Computed values

According to r2SCAN, HfNb2Mn (Immm) has a mean Bader charge on hafnium atoms of 1.01 e, a mean Bader charge on niobium atoms of 0.01 e and a mean Bader charge on manganese atoms of -1.04 e.
At the r2SCAN+rVV10 level, CsLiReCl6 (P312) shows a mean Bader charge on cesium atoms of 0.90 e, a mean Bader charge on lithium atoms of 0.91 e, a mean Bader charge on rhenium atoms of 1.85 e and a mean Bader charge on chlorine atoms of -0.61 e.
At the r2SCAN level, BaNiNpS3 (Cmcm) shows a mean Bader charge on barium atoms of 1.46 e, a mean Bader charge on nickel atoms of 0.27 e, a mean Bader charge on neptunium atoms of 1.88 e and a mean Bader charge on sulfur atoms of -1.20 e.
At the r2SCAN+rVV10 level, CuP4S3Br (Cmce) shows a mean Bader charge on copper atoms of 0.47 e, a mean Bader charge on phosphorus atoms of 0.48 e, a mean Bader charge on sulfur atoms of -0.62 e and a mean Bader charge on bromine atoms of -0.54 e.
At the r2SCAN level, YNi2P2 (P4/nmm) shows a mean Bader charge on yttrium atoms of 1.77 e, a mean Bader charge on nickel atoms of -0.13 e and a mean Bader charge on phosphorus atoms of -0.76 e.
At the r2SCAN level, Ba3WN4 (Pbca) shows a mean Bader charge on barium atoms of 1.43 e, a mean Bader charge on tungsten atoms of 2.26 e and a mean Bader charge on nitrogen atoms of -1.64 e.
According to r2SCAN+rVV10, AlTe (P-6m2) has a mean Bader charge on tellurium atoms of -1.34 e.
At the r2SCAN level, Ca4Pd2Au5 (P2/m) shows a mean Bader charge on calcium atoms of 1.43 e, a mean Bader charge on palladium atoms of -0.88 e and a mean Bader charge on gold atoms of -0.79 e.